1. MgTaNbO₆(100) surface [P-42₁m], slab thickness = 4.7 Å: DFT-PBEsol E_surf 1.0 J/m²
2. Nb₅MoN₆ [P-6m2]: DFT-PBEsol density of states within about 0.4 eV of the Fermi energy 0.276 states/eV per atom